DFT results

Q: What does DFT (PBE) give for a thin film exposing the (11-20) face of SrAl2Si2 (ca. 8 Å thick, in the ordered crystal's own setting, outermost Sr sites occupied by Y) (remark: doubtful)?
A: The DOS within ~0.2 eV of E_F is 0.471 states/eV per atom.

Task: estimate the DFT (r2SCAN) result for a (100) slab of TiFeB2 (No. 31) (6.0 Å thick) (remark: not the ground state).
Answer: DOS within ~0.2 eV of E_F 0.586 states/eV per atom, spin polarisation of the electronic states near the Fermi level 2.70 % and highest spin magnetic moment among all atomic sites 1.943 Bohr magnetons

Task: estimate the DFT (PBEsol) result for a (0001) slab of MnFe2 (No. 164) (9.7 Å thick) (remark: doubtful).
Answer: DOS within ~0.2 eV of E_F 1.288 states/eV per atom, spin polarisation of the electronic states near the Fermi level -11.81 % and highest spin magnetic moment among all atomic sites 2.756 Bohr magnetons

Q: What does DFT (PBEsol) give for a (001) slab of Ba2CuO3 (No. 71) (19.4 Å thick) (remark: doubtful)?
A: The DOS within ~0.2 eV of E_F is 0.112 states/eV per atom.